{"formula": "PtCu₃Al", "sg": "R3m", "case": "neutral vacancy on the Pt sublattice (V_Pt), pure-element reservoirs, 35-atom supercell", "xc": "r²SCAN+SOC", "remark": "doubtful: it includes the strain energy of another functional's geometry", "defect formation enthalpy ΔHf [eV]": 1.6}
{"formula": "CoAl₃", "sg": "Cmcm", "case": "neutral vacancy on the Co sublattice (V_Co), 24-atom simulation cell, Al-rich chemical potentials", "xc": "HSE", "remark": "doubtful: it includes the strain energy of another functional's geometry", "defect formation enthalpy ΔHf [eV]": 0.5}
{"formula": "K₂CuIrH₆", "sg": "P3̄m1", "case": "neutral vacancy on the Ir sublattice (V_Ir), pure-element reservoirs, 60-atom supercell", "xc": "LDA", "remark": "doubtful: it includes the strain energy of another functional's geometry", "defect formation enthalpy ΔHf [eV]": 5.0}
{"formula": "Ca₅InGa₂", "sg": "Fmmm", "case": "neutral vacancy on the Ca sublattice (V_Ca) (14-fold site), pure-element reservoirs, 32-atom supercell", "xc": "HSE", "remark": "doubtful: it includes the strain energy of another functional's geometry", "defect formation enthalpy ΔHf [eV]": 1.4}
{"formula": "Sc₆Al₂CN", "sg": "Fm3̄m", "case": "neutral Sc antisite on the Al site (Sc_Al), pure-element reservoirs, 40-atom supercell", "xc": "GGA-PBEsol", "defect formation enthalpy ΔHf [eV]": 3.3}
{"formula": "K₂CaSnO₄", "sg": "P2/m", "case": "neutral vacancy on the K sublattice (V_K) (site 1 of 2), pure-element reservoirs, 32-atom supercell", "xc": "r²SCAN", "defect formation enthalpy ΔHf [eV]": 3.3}
{"formula": "Sr2LaRh", "sg": "Cm", "case": "neutral Rh interstitial, 36-atom cell, from the pure elements", "xc": "r²SCAN+SOC", "remark": "doubtful: it includes the strain energy of another functional's geometry", "defect formation enthalpy ΔHf [eV]": -1.2}
{"formula": "IrRhNiAl₃", "sg": "P3m1", "case": "neutral vacancy on the Ir sublattice (V_Ir), pure-element reservoirs, 36-atom supercell", "xc": "r²SCAN", "defect formation enthalpy ΔHf [eV]": 1.6}